- CuHfSi2 in P4/nmm, r2SCAN structure: r2SCAN a-axis ρ₀λ figure of merit in the constant-mean-free-path approximation 12.9 ×10⁻¹⁶ Ω m², resistivity–mean free path product for transport along c, constant-λ approximation 20.5 ×10⁻¹⁶ Ω m², ρ·λ (constant-MFP model, with ρ taken as 3/Tr σ) 14.7 ×10⁻¹⁶ Ω m²
- RhHfSi in Pnma, r2SCAN structure, axes b < a < c: PBEsol a-axis ρ₀λ figure of merit in the constant-mean-free-path approximation 21.8 ×10⁻¹⁶ Ω m², ρλ along the b axis at constant λ 15.5 ×10⁻¹⁶ Ω m², resistivity–mean free path product for transport along c, constant-λ approximation 13.7 ×10⁻¹⁶ Ω m², ρ·λ (constant-MFP model, with ρ taken as 3/Tr σ) 16.4 ×10⁻¹⁶ Ω m²
- 3C-metallic silver, r2SCAN structure: HSE06 ρλ at constant λ 8.54 ×10⁻¹⁶ Ω m²
- RbAg5Se3 in P4/nbm, r2SCAN structure: HSE06 (remark: its Fermi surface is small, so slight doping could change this greatly) a-axis ρ₀λ figure of merit in the constant-mean-free-path approximation 2410 ×10⁻¹⁶ Ω m², resistivity–mean free path product for transport along c, constant-λ approximation 3780 ×10⁻¹⁶ Ω m², ρ·λ (constant-MFP model, with ρ taken as 3/Tr σ) 2740 ×10⁻¹⁶ Ω m²
- ZrNbP in Pnma, r2SCAN structure, axes b < a < c: r2SCAN a-axis ρ₀λ figure of merit in the constant-mean-free-path approximation 17.7 ×10⁻¹⁶ Ω m², ρλ along the b axis at constant λ 22.7 ×10⁻¹⁶ Ω m², resistivity–mean free path product for transport along c, constant-λ approximation 18.5 ×10⁻¹⁶ Ω m², ρ·λ (constant-MFP model, with ρ taken as 3/Tr σ) 19.4 ×10⁻¹⁶ Ω m²
- Re3B in Cmcm, r2SCAN structure, axes a < c < b: LAK a-axis ρ₀λ figure of merit in the constant-mean-free-path approximation 7.31 ×10⁻¹⁶ Ω m², ρλ along the b axis at constant λ 16.8 ×10⁻¹⁶ Ω m², resistivity–mean free path product for transport along c, constant-λ approximation 8.13 ×10⁻¹⁶ Ω m², ρ·λ (constant-MFP model, with ρ taken as 3/Tr σ) 9.39 ×10⁻¹⁶ Ω m²
- Au2CaSi2 in I4/mmm, r2SCAN structure: PBEsol a-axis ρ₀λ figure of merit in the constant-mean-free-path approximation 16.3 ×10⁻¹⁶ Ω m², resistivity–mean free path product for transport along c, constant-λ approximation 12.6 ×10⁻¹⁶ Ω m², ρ·λ (constant-MFP model, with ρ taken as 3/Tr σ) 14.9 ×10⁻¹⁶ Ω m²
- NiLaSb in P6_3/mmc, r2SCAN structure: r2SCAN a-axis ρ₀λ figure of merit in the constant-mean-free-path approximation 31.8 ×10⁻¹⁶ Ω m², resistivity–mean free path product for transport along c, constant-λ approximation 78.4 ×10⁻¹⁶ Ω m², ρ·λ (constant-MFP model, with ρ taken as 3/Tr σ) 39.6 ×10⁻¹⁶ Ω m²
- LaTiGe3 in P63/mmc, r2SCAN structure: LAK a-axis ρ₀λ figure of merit in the constant-mean-free-path approximation 33.0 ×10⁻¹⁶ Ω m², resistivity–mean free path product for transport along c, constant-λ approximation 31.6 ×10⁻¹⁶ Ω m², ρ·λ (constant-MFP model, with ρ taken as 3/Tr σ) 32.5 ×10⁻¹⁶ Ω m²
- Y3Os in Pnma, r2SCAN structure, axes c < a < b: LAK a-axis ρ₀λ figure of merit in the constant-mean-free-path approximation 37.6 ×10⁻¹⁶ Ω m², ρλ along the b axis at constant λ 32.2 ×10⁻¹⁶ Ω m², resistivity–mean free path product for transport along c, constant-λ approximation 30.1 ×10⁻¹⁶ Ω m², ρ·λ (constant-MFP model, with ρ taken as 3/Tr σ) 33.0 ×10⁻¹⁶ Ω m²
- In2Au4Rb in I4/mcm, r2SCAN structure: r2SCAN a-axis ρ₀λ figure of merit in the constant-mean-free-path approximation 28.2 ×10⁻¹⁶ Ω m², resistivity–mean free path product for transport along c, constant-λ approximation 11.8 ×10⁻¹⁶ Ω m², ρ·λ (constant-MFP model, with ρ taken as 3/Tr σ) 19.3 ×10⁻¹⁶ Ω m²
- AgAuCd2 in Fm-3m, r2SCAN structure: HSE06 (remark: the lattice has imaginary phonons at 295 K in one or more functionals) ρλ at constant λ 9.59 ×10⁻¹⁶ Ω m²
- SnPd5Si in P4/mmm, r2SCAN structure: LAK a-axis ρ₀λ figure of merit in the constant-mean-free-path approximation 27.2 ×10⁻¹⁶ Ω m², resistivity–mean free path product for transport along c, constant-λ approximation 25.1 ×10⁻¹⁶ Ω m², ρ·λ (constant-MFP model, with ρ taken as 3/Tr σ) 26.5 ×10⁻¹⁶ Ω m²
- PdSc2 in Fd-3m, r2SCAN structure: r2SCAN+SOC (remark: it has a gap, or nearly one, in some functional, so may be no metal) ρλ at constant λ 62.6 ×10⁻¹⁶ Ω m²
- RuHfSb in F-43m, r2SCAN structure: r2SCAN+SOC ρλ at constant λ 10.7 ×10⁻¹⁶ Ω m²
- NiAs-type scandium monotelluride, r2SCAN structure: r2SCAN (remark: without dispersion, so weakly bound layers or chains may lie too far apart) a-axis ρ₀λ figure of merit in the constant-mean-free-path approximation 28.0 ×10⁻¹⁶ Ω m², resistivity–mean free path product for transport along c, constant-λ approximation 12.6 ×10⁻¹⁶ Ω m², ρ·λ (constant-MFP model, with ρ taken as 3/Tr σ) 19.9 ×10⁻¹⁶ Ω m²
- SnCdLi2 in Fm-3m, r2SCAN structure: PBEsol (remark: the lattice has imaginary phonons at 295 K in one or more functionals) ρλ at constant λ 11.7 ×10⁻¹⁶ Ω m²
- BaCu6As2 in P4/mmm, r2SCAN structure: PBEsol a-axis ρ₀λ figure of merit in the constant-mean-free-path approximation 13.4 ×10⁻¹⁶ Ω m², resistivity–mean free path product for transport along c, constant-λ approximation 24.8 ×10⁻¹⁶ Ω m², ρ·λ (constant-MFP model, with ρ taken as 3/Tr σ) 15.9 ×10⁻¹⁶ Ω m²
- BaRh2Ge2 in I4/mmm, r2SCAN structure: PBEsol a-axis ρ₀λ figure of merit in the constant-mean-free-path approximation 35.6 ×10⁻¹⁶ Ω m², resistivity–mean free path product for transport along c, constant-λ approximation 23.5 ×10⁻¹⁶ Ω m², ρ·λ (constant-MFP model, with ρ taken as 3/Tr σ) 30.4 ×10⁻¹⁶ Ω m²
- Sn4RhLi in I4/mcm, r2SCAN structure: HSE06 a-axis ρ₀λ figure of merit in the constant-mean-free-path approximation 56.1 ×10⁻¹⁶ Ω m², resistivity–mean free path product for transport along c, constant-λ approximation 18.3 ×10⁻¹⁶ Ω m², ρ·λ (constant-MFP model, with ρ taken as 3/Tr σ) 33.3 ×10⁻¹⁶ Ω m²
- SrZn5 in P6/mmm, r2SCAN structure: LAK a-axis ρ₀λ figure of merit in the constant-mean-free-path approximation 13.3 ×10⁻¹⁶ Ω m², resistivity–mean free path product for transport along c, constant-λ approximation 11.3 ×10⁻¹⁶ Ω m², ρ·λ (constant-MFP model, with ρ taken as 3/Tr σ) 12.6 ×10⁻¹⁶ Ω m²
- NiAs-type SnCu: TASK (remark: not checked against measurements) a-axis ρ₀λ figure of merit in the constant-mean-free-path approximation 8.79 ×10⁻¹⁶ Ω m², resistivity–mean free path product for transport along c, constant-λ approximation 10.2 ×10⁻¹⁶ Ω m², directionally averaged resistivity–mean free path product, constant-λ approximation 9.22 ×10⁻¹⁶ Ω m²
- Heusler SnCuRh2, r2SCAN structure: r2SCAN+SOC ρλ at constant λ 13.6 ×10⁻¹⁶ Ω m²
- BaCu2Ga in R-3m, r2SCAN structure: LAK a-axis ρ₀λ figure of merit in the constant-mean-free-path approximation 10.7 ×10⁻¹⁶ Ω m², resistivity–mean free path product for transport along c, constant-λ approximation 52.0 ×10⁻¹⁶ Ω m², ρ·λ (constant-MFP model, with ρ taken as 3/Tr σ) 14.6 ×10⁻¹⁶ Ω m²